{"compound": "Mg-doped monoclinic Hf0.5Zr0.5O2 (P21/c) with Mg on 3.12% of cation sites and charge-compensating vacancies on 1.56% of O sites", "system": "clamped to the polar phase's (111) plane at +2% biaxial strain, in its own lowest orientation, one quasi-random Zr16Hf15MgO63 cell", "method": "r2SCAN+rVV10", "mean Bader charge of Mg [e]": 1.77, "mean Bader charge of Hf [e]": 2.72, "mean Bader charge of Zr [e]": 2.68, "mean Bader charge of O [e]": -1.35}
{"compound": "monoclinic (P21/c) HfO2 with Mg on 3.12% of the cation sites and compensating vacancies on 1.56% of the O sites", "system": "clamped to the polar phase's (111) plane at +2% biaxial strain, in its own lowest orientation, one quasi-random Hf31MgO63 cell", "method": "r2SCAN+rVV10", "mean Bader charge of Mg [e]": 1.77, "mean Bader charge of Hf [e]": 2.72, "mean Bader charge of O [e]": -1.36}